According to transition-state theory on HSE06-D3(BJ)//r2SCAN+rVV10, the reaction Ge2H6 → GeH3* + GeH3* (opening one of the surface's Si-O bonds) on dried amorphous SiO$_{2}$ with 1.4 × 10¹⁴ free OH/cm² and strained, exposed surface Si (surface cell area 1.45 nm², p = 10 Pa) (remark: r2SCAN+rVV10 missed its lab check on sticking probabilities; one patch of a glass that a learned potential made; the product can fall back, so it assumes a further step that takes 1 s; the slab has a lower form; with estimated vibrations) has a log10(net TOF / s⁻¹) at 150 °C, without competing reactions of -10.2, a log10(net TOF / s⁻¹) at 250 °C, without competing reactions of -8.5, a log10(net TOF / s⁻¹) at 350 °C, without competing reactions of -8.5 and a log10(net TOF / s⁻¹) at 450 °C, without competing reactions of -9.0.

At the transition-state theory on HSE06-D3(BJ)//r2SCAN+rVV10 level, the reaction RuCpEt(CO)2 → Ru(C5H5)Et(CO)* + CO (RuCpEt(CO)2 = dicarbonyl(cyclopentadienyl)(ethyl)ruthenium) on β-Si3N4(0001) with 6.0 OH and 6.0 NH per nm² (1.50 nm² cell, gas at 10 Pa) (remark: r2SCAN+rVV10 missed its lab check on sticking probabilities; the slab has a lower form; with estimated vibrations) shows a log10(net TOF / s⁻¹) at 150 °C, without competing reactions of -18.7, a log10(net TOF / s⁻¹) at 250 °C, without competing reactions of -15.4, a log10(net TOF / s⁻¹) at 350 °C, without competing reactions of -13.1 and a log10(net TOF / s⁻¹) at 450 °C, without competing reactions of -11.4.

At the transition-state theory on rev-vdW-DF2//r2SCAN+rVV10 level, the reaction [C5H14NSi]* + Hf(MeCp)2Me(OMe) → Me* + [C5H14NSi]Hf(MeCp)2(OMe)* (Hf(MeCp)2Me(OMe) = methoxo(methyl)bis(methylcyclopentadienyl)hafnium) at a full inhibitor layer of (dimethylamino)trimethylsilane (bound by SiMe3(NMe2) → SiC5H14N* + ½ H2; 2.0 per nm²) on clean W(110) surface (surface cell area 1.48 nm², p = 10 Pa) (remark: not checked against measurements; from a constrained structure, not a true saddle; other bonds change too; with estimated vibrations) shows a log10(net TOF / s⁻¹) at 150 °C, without competing reactions of -24.0, a log10(net TOF / s⁻¹) at 250 °C, without competing reactions of -20.4 and a log10(net TOF / s⁻¹) at 350 °C, without competing reactions of -18.0.

At the transition-state theory on optB88-vdW//r2SCAN+rVV10 level, the reaction MoOF4 → MoF4* + O* at a full inhibitor layer of butanethiol (bound by BuSH → C4H9S* + ½ H2; 5.9 per nm²), less one molecule per cell, on clean Mo(110) surface (surface cell area 1.54 nm², p = 10 Pa) (remark: not checked against measurements; from a constrained structure, not a true saddle; the adsorbed precursor is ionized, so this holds only at about one per cell; the inhibitors move aside, over an unknown barrier; the rate leaves out the wait in a deeper state, so may be far too fast; the top may be a constrained point on the way into the layer; with estimated vibrations) shows a log10(net TOF / s⁻¹) at 250 °C, without competing reactions of 4.2, a log10(net TOF / s⁻¹) at 400 °C, without competing reactions of 4.2 and a log10(net TOF / s⁻¹) at 550 °C, without competing reactions of 4.1.

According to transition-state theory on ωB97M-V//r2SCAN+rVV10, the reaction HfCl4 → HfCl3* + Cl* at a full inhibitor layer of bis(dimethylamino)dimethylsilane (bound by SiMe2(NMe2)2 + H* → SiC4H12N* + C2H7N; 1.7 per nm²), less one molecule per cell, on a-HfO$_{2}$ slab with 6.7 surface OH per nm² (surface cell area 1.19 nm², p = 10 Pa) (remark: not checked against measurements; one patch of a glass that a learned potential made; the product can fall back, so it assumes a further step that takes 1 s; with estimated vibrations) has a log10(net TOF / s⁻¹) at 150 °C, without competing reactions of 2.1, a log10(net TOF / s⁻¹) at 250 °C, without competing reactions of 1.9 and a log10(net TOF / s⁻¹) at 350 °C, without competing reactions of 1.7.

According to transition-state theory on optB88-vdW//r2SCAN+rVV10, the reaction Ru(tmm)(CO)3 → Ru(CO)3* + tmm* (Ru(tmm)(CO)3 = tricarbonyl(trimethylenemethane)ruthenium) at a full inhibitor layer of benzenethiol (bound by PhSH → C6H5S* + ½ H2; 5.4 per nm²) on clean Cu(111) surface (surface cell area 1.48 nm², p = 10 Pa) (remark: not checked against measurements; a surface atom is drawn up, over an unknown barrier; from a constrained structure, not a true saddle; its electronic state is in doubt; the final products' energy is unknown; with estimated vibrations) has a log10(net TOF / s⁻¹) at 150 °C, without competing reactions of -34.3, a log10(net TOF / s⁻¹) at 250 °C, without competing reactions of -27.8 and a log10(net TOF / s⁻¹) at 350 °C, without competing reactions of -23.4.

At the transition-state theory on rev-vdW-DF2//r2SCAN+rVV10 level, the reaction Hf(NMe2)4 → C8H23HfN4* + H* (by C-H scission; Hf(NMe2)4 = tetrakis(dimethylamido)hafnium) at a full inhibitor layer of iodoethane (bound by EtI → C2H4* + I* + ½ H2; 2.5 per nm²), less one molecule per cell, on bare Ru(0001) (1.57 nm² cell, gas at 10 Pa) (remark: not checked against measurements; assumes that the H is carried off; no path to this product was searched; the inhibitors move aside, over an unknown barrier; with estimated vibrations) shows a log10(net TOF / s⁻¹) at 150 °C, without competing reactions of -0.1, a log10(net TOF / s⁻¹) at 250 °C, without competing reactions of -1.3 and a log10(net TOF / s⁻¹) at 350 °C, without competing reactions of -2.2.

At the transition-state theory on optB88-vdW//r2SCAN+rVV10 level, the reaction [C4H9O3P]H* + Ru(EtCp)2 → [C4H9O3P]Ru(EtCp)* + EtCpH (Ru(EtCp)2 = bis(ethylcyclopentadienyl)ruthenium) at a full inhibitor layer of butylphosphonic acid (bound by BuPO3H2 + OH* → PC4H10O3* + H2O; 1.4 per nm²), less one molecule per cell, on a-WO$_{3}$ with 4.1 OH/nm² (W native oxide model) (surface cell area 1.46 nm², p = 10 Pa) (remark: not checked against measurements; one patch of a glass that a learned potential made; the product can fall back, so it assumes a further step that takes 1 s; with estimated vibrations) shows a log10(net TOF / s⁻¹) at 150 °C, without competing reactions of -15.0, a log10(net TOF / s⁻¹) at 250 °C, without competing reactions of -11.7 and a log10(net TOF / s⁻¹) at 350 °C, without competing reactions of -8.6.

According to transition-state theory on HSE06-D3(BJ)//r2SCAN+rVV10, the reaction C2H2N3* + H* → triazole at a full inhibitor layer of 1,2,4-triazole (bound by triazole + OH* → C2H2N3* + H2O; 2.7 per nm²) on a-Al$_{2}$O$_{3}$ slab with 7.2 surface OH per nm² (slab cell with a surface area of 1.11 nm²) (remark: r2SCAN+rVV10 missed its lab check on layers' densities and losses; one patch of a glass that a learned potential made; the slab has a lower form; with estimated vibrations) has a log10(net TOF / s⁻¹) at 150 °C, without competing reactions of -17.1, a log10(net TOF / s⁻¹) at 250 °C, without competing reactions of -10.9, a log10(net TOF / s⁻¹) at 350 °C, without competing reactions of -6.9 and a log10(net TOF / s⁻¹) at 450 °C, without competing reactions of -4.0.

At the transition-state theory on r2SCAN+rVV10 level, the reaction Hf(NMe2)4 → Hf(NMe2)3* + NMe2* (Hf(NMe2)4 = tetrakis(dimethylamido)hafnium) at a full inhibitor layer of 3-hexyne (bound by hexyne → C6H9* + ½ H2; 3.4 per nm²), less one molecule per cell, on clean Co(0001) surface (surface cell area 1.47 nm², p = 10 Pa) (remark: not checked against measurements; from a constrained structure, not a true saddle; the product can fall back, so it assumes a further step that takes 1 s; with estimated vibrations) shows a log10(net TOF / s⁻¹) at 150 °C, without competing reactions of -25.4, a log10(net TOF / s⁻¹) at 250 °C, without competing reactions of -24.1 and a log10(net TOF / s⁻¹) at 350 °C, without competing reactions of -23.2.

According to transition-state theory on rev-vdW-DF2//r2SCAN+rVV10, the reaction O-H* + Hf(NMe2)4 → O-Hf(NMe2)3* + HNMe2 (Hf(NMe2)4 = tetrakis(dimethylamido)hafnium) at a full inhibitor layer of aniline (bound by aniline + OH* → C6H6N* + H2O; 4.3 per nm²) on amorphous InGaZnO4 with 6.9 OH per nm² (1.16 nm² cell, gas at 10 Pa) (remark: not checked against measurements; a higher saddle may lie on the way; may be too low, as electrons probably enter the slab's coarsely sampled conduction band; one patch of a glass that a learned potential made; the slab has a lower form; with estimated vibrations) has a log10(net TOF / s⁻¹) at 150 °C, without competing reactions of -42.7, a log10(net TOF / s⁻¹) at 250 °C, without competing reactions of -35.7 and a log10(net TOF / s⁻¹) at 350 °C, without competing reactions of -30.8.

According to transition-state theory on ωB97M-V//r2SCAN+rVV10, the reaction O-H* + Zr(NMe2)4 → O-Zr(NMe2)3* + HNMe2 (Zr(NMe2)4 = tetrakis(dimethylamido)zirconium) on hydroxylated ($\bar{1}$11) surface of monoclinic ZrO$_{2}$, with 4.5 bridging OH groups per nm² (surface cell area 1.33 nm², p = 10 Pa) (remark: r2SCAN+rVV10 missed its lab check on sticking probabilities; a lower path may exist; includes a rearrangement of the surface) has a log10(net TOF / s⁻¹) at 150 °C, without competing reactions of 4.2, a log10(net TOF / s⁻¹) at 250 °C, without competing reactions of 4.1, a log10(net TOF / s⁻¹) at 350 °C, without competing reactions of 4.1 and a log10(net TOF / s⁻¹) at 450 °C, without competing reactions of 4.1.